{"compound": "tetragonal NbP", "space_group": "I41md", "system": "uniaxially strained by -1.6% along [110]", "method": "PET-OMAD-S (machine-learned potential)", "total energy per atom referenced to zero strain [meV atom⁻¹]": 4.299, "σ (uniaxial, tension positive) [GPa]": -5.459}
{"compound": "rhombohedral Pb3Ge7", "space_group": "R3m", "method": "AM05", "electronic density of states near the Fermi level (within about 0.2 eV) [states/eV per atom]": 0.153}
{"compound": "tetragonal ordered InP0.5As0.5", "space_group": "P-4m2", "system": "P = 2 GPa", "method": "GGA-PBE", "volume strain ε_V [%]": -3.506}
{"compound": "cubic YHF", "space_group": "F-43m", "system": "P = 12 GPa", "method": "r²SCAN", "electronic density of states near the Fermi level (within about 0.2 eV) [states/eV per atom]": 0.350, "mean Fermi velocity ⟨v_F⟩ [10⁵ m/s]": 4.933}